Calculated properties

At the r2SCAN+rVV10, from the optical spectrum level, HgTi₂Si₂N₅ (P3̄m1, no. 164) shows a ħω_p (Drude) of 4.15 eV.
At the r2SCAN, from the optical spectrum level, NbNi₂Ir (Pmmn, no. 59) (wavelength: 633, thickness: 10) shows a ħω_p (Drude) of 2.48 eV.
According to r2SCAN, from the optical spectrum, RhIrO₄ (Pmn2₁, no. 31) has a ħω_p (Drude) of 3.11 eV.
According to r2SCAN+rVV10, from the optical spectrum, CsPa₂S₆ (P4/mmm, no. 123) has a ħω_p (Drude) of 2.31 eV.